formula, space group, system, method, WF [eV], measured
Mg4PdPt2Ag, R-3m, "(10-11) surface, ending in Ag over Mg", r2SCAN meta-GGA, 3.79, -
Mg8IrAu2, C2/m, "(20-1) surface, ending in Mg over Au", r2SCAN meta-GGA, 3.42, -
(001) B33 HfNi surface, -, "outermost layer HfNi, subsurface HfNi", r2SCAN meta-GGA, 4.03, -
(111) MgTaCoIr surface, F-43m, "outermost layer Mg, subsurface Ir", r2SCAN meta-GGA, 3.54, -
(101) LaPtGa2Ge surface, I4mm, "outermost layer half a plane of La, subsurface Ga", r2SCAN meta-GGA, 3.02, -
(001) YCo2AsN surface, Cmcm, "outermost layer Co, subsurface N", r2SCAN meta-GGA, 4.43, -
SrMgGa3, I-4m2, "(001) surface, ending in Ga over MgGa", r2SCAN meta-GGA, 4.42, -
(0001) MnFe6Ga surface, P-6m2, "outermost layer MnFe3, subsurface Fe3Ga", r2SCAN meta-GGA, 4.68, -
(110) SrRh2F11 surface, I4/mcm, "outermost layer RhF4, subsurface F", r2SCAN meta-GGA, 6.22, -
(103) NdCo2B2 surface, I4/mmm, "outermost layer Co, subsurface NdB2", r2SCAN meta-GGA, 3.72, -
(100) CoMn4O8 surface, C2/m, "outermost layer 2 O, subsurface CoMn2", r2SCAN meta-GGA, 4.28, -
Co2NbGa, Fm-3m, "(110) surface, ending in Co2NbGa over Co2NbGa", r2SCAN meta-GGA, 4.43, -
(10-10) SrV6O11 surface, P63/mmc, "outermost layer SrVO2 (out of SrVO4), subsurface O", r2SCAN meta-GGA, 3.56, -
(10-10) Ir3Si2 surface, P-3m1, "outermost layer half a plane of Ir, subsurface IrSi", r2SCAN meta-GGA, 4.86, -
YPdGe, Imm2, "(100) surface, ending in YPdGe over YPdGe", r2SCAN meta-GGA, 4.01, -
(101) MoN surface, Pnma, "outermost layer N, subsurface 2 Mo", r2SCAN meta-GGA, 3.74, MoN (phase not stated): work function = 5.33 eV (capacitor top electrode material)